Calculated properties

Formula & Case & Functional & Remark & Result \\
\hline
uncovered (110) face of tantalum & C atom (in C14H17Ru; bonded to 3 C and Ru; one of 2 alike) of reacted Ru(EtCp)2 (split into C14H17Ru (on Ta) and H (on Ta)), coverage 0.81 per nm² & r2SCAN ΔSCF on r2SCAN+rVV10 geometries & its lab check passed, but had no case like this; other products may be lower & C 1s core-level binding energy (CLBE, Fermi-level reference, aligned to one measured peak) 284.57 eV \\
hydroxylated (-111) surface of monoclinic ZrO2 with 4.5 bridging OH groups per nm² & C atom (bonded to 3 H and C) of intact adsorbed EtI, coverage 0.75 per nm² & r2SCAN ΔSCF on r2SCAN+rVV10 geometries & its lab check passed, but had no case like this & C 1s core ionization energy (relative to the vacuum level of the surface with no adsorbate, calibrated using one experimental peak) 290.27 eV \\
H-covered Ru(0001) (θ = 1 ML, fcc sites) & C atom (in C8H21HfO4; bonded to 3 H and C; C-C 1.52 Å; one of 3 alike) of reacted Hf(OEt)4 (turned into C8H21HfO4 (with H from the slab, on Ru)), coverage 0.63 per nm² & PBEsol ΔSCF on r2SCAN+rVV10 geometries & its lab check passed, but had no case like this; other products may be lower & C 1s core-level binding energy (CLBE, Fermi-level reference, aligned to one measured peak) 284.53 eV \\
monoclinic HfO2(-111) hydroxylated to 2.3 bridged and 2.3 terminal OH groups/nm² & C atom (bonded to 3 H and Hf, and to Hf of the surface) of intact adsorbed HfCp2Me2, coverage 0.76 per nm² & HSE06 ΔSCF on r2SCAN+rVV10 geometries & its lab check passed, but had no case like this & C 1s core ionization energy (relative to the vacuum level of the surface with no adsorbate, calibrated using one experimental peak) 288.63 eV \\
W(110) slab with a p(2×1) array of O adatoms in threefold-coordinated hollows (½ monolayer) & C atom (in CH3O; bonded to 3 H and O) of the adsorbed product of the step MeOH → OMe* + H* (MeOH dissociates at a bond to H), coverage 0.88 per nm² & RPBE ΔSCF on r2SCAN+rVV10 geometries & its lab check passed, but had no case like this; the product may have lower forms & C 1s core-level binding energy (CLBE, Fermi-level reference, aligned to one measured peak) 286.10 eV \\
bare Si(100) slab with p(2×2) dimer buckling & C atom (in C4H12NSi; bonded to 3 H and C; one of 2 alike) of reacted SiH2(NEt2)2 (split into C4H12NSi (on Si) and C4H10N (on Si)), coverage 0.42 per nm² & HSE06 ΔSCF on r2SCAN+rVV10 geometries & its lab check passed, but had no case like this; other products may be lower & C 1s core ionization energy (relative to the vacuum level of the surface with no adsorbate, calibrated using one experimental peak) 290.21 eV \\
α-cristobalite SiO2(101) surface with 4.9 single silanol groups per nm² & C atom (in C2H6O2Sb; bonded to 2 H, O and C) of the adsorbed product of the step O-Sb(OEt)2* + H2O → O-Sb(OH)(OEt)* + EtOH (earlier: Sb(OEt)3 binds at O-H and loses OEt as EtOH), coverage 0.61 per nm² & HSE06 ΔSCF on r2SCAN+rVV10 geometries & its lab check passed, but had no case like this; the product may have lower forms; less sure, as electrons probably drifted into a level that the hole pulls down & C 1s core ionization energy (relative to the vacuum level of the surface with no adsorbate, calibrated using one experimental peak) 292.35 eV \\
a-Al2O3 (7.2 F/nm²) & C atom (bonded to H, O and 2 C) of intact adsorbed AlMe2(OiPr), coverage 0.90 per nm² & PBEsol ΔSCF on r2SCAN+rVV10 geometries & its lab check passed, but had no case like this; one small patch, and a learned potential made the glass; the surface is metastable, as it has a lower form; a bond of the surface opens & C 1s core ionization energy (relative to the vacuum level of the surface with no adsorbate, calibrated using one experimental peak) 292.70 eV \\